Simulation summary

Within rev-vdW-DF2, CH2C(CH)CH2 adsorbed on Al-terminated Ni2Al3(10-11) is found to have a shortest bond from adsorbate C to surface Al of 2.04 Å, a longest C-H bond length within the adsorbate of 1.10 Å and a longest C-C bond length within the adsorbate of 1.49 Å.